Simulation summary

Task: estimate the HSE06 result for In3Al2P4As in Imm2.
Answer: calculated band gap 1.94 eV